Calculated properties

compound & space group & functional & E$_{f}$ [eV per atom] \\
\hline
Mg3MnTe4 & Pmn21 & r²SCAN+rVV10 & -0.9 \\
NaCrSeS & R3m & r²SCAN & -1.2 \\
RbKMnF$_{6}$ & F-43m, #216 & r²SCAN+U & -2.9 \\
orthorhombic CoF₂O₃W & Cmcm & r²SCAN+U & -2.3 \\
SrW$_{8}$O$_{24}$ & I-42m, #121 & r²SCAN+U & -2.3 \\
barium zinc orthosilicate (BaZnSiO$_{4}$) & Cm, #8 & r²SCAN & -2.7 \\
Mg$_{3}$Rh$_{2}$Pt & P-3m1, #164 & r²SCAN & -0.6 \\
Fe2Te3Se & Pm & r²SCAN & -0.1 \\